DFT results

Compound, Symmetry, Theory, Result, measured
GdBi3Fe4O12, Pm, r²SCAN+U, average volume per atom 11.9 Å³ per atom, -
NiTa3S6, P6322, DFT (r2SCAN), calculated VBM–CBM gap 0.00 eV, "band gap = 0 eV (metallic, no gap)"
Li3FeIn2O6, C2/m, hybrid DFT (HSE06), calculated direct gap Eg^dir 3.70 eV; volumetric mass density 5.39 g/cm^3; ΔE vs. competing phases 43 meV per atom, -
Na3ScBr6, P-31c, DFT (r2SCAN), incompressibility 18 GPa, -
C15 CaPt2, Fd-3m, DFT (r2SCAN), E_f -1.03 eV per atom, -
Tl2Sr2O5, Ima2, DFT (r2SCAN), average volume per atom 16.7 Å³ per atom, -
Sc4Hf3O12, P-1, DFT (r2SCAN), incompressibility 197 GPa, -
MgAl2GeN4, I-4, DFT (r2SCAN), volumetric mass density 3.90 g/cm^3; cohesive energy per atom 5.12 eV per atom, -
B, Pnnm, DFT (r2SCAN), E_f 0.03 eV per atom, "B (amorphous): formation enthalpy = 0.9 kcal/mol (298 K, relative to crystalline beta boron)"
Hg2InBi5, Cm, r²SCAN+rVV10, E_f 0.10 eV per atom, -
CdAl4Sb4S, R3m, r²SCAN+rVV10, G 29 GPa; Young modulus 74 GPa, -
S (sulphur), Pbcn, DD-r²SCANH, DD-r2SCANH minimum direct gap minus fundamental gap 0.01 eV, -